First-principles data

We ran HSE06 hybrid DFT on MgCu3S2Se2 in R3m and found that its electronic density of states near the Fermi level (within about 0.2 eV) is 0.519 states/eV per atom.
We ran TASK on Ag2O in R-3m and found that its electronic density of states near the Fermi level (within about 0.2 eV) is 0.645 states/eV per atom.
We ran vdW-DF2 on monoclinic MnRuBr₆ in C2/m and found that its electronic density of states near the Fermi level (within about 0.2 eV) is 0.667 states/eV per atom, its degree of spin polarisation around EF is -17.15 % and its maximum atom-resolved spin moment is 4.049 μB.
We ran rSCAN on hexagonal SrAuBi in P6̄m2 and found that its electronic density of states near the Fermi level (within about 0.2 eV) is 0.225 states/eV per atom and its average vF is 3.923 10⁵ m/s.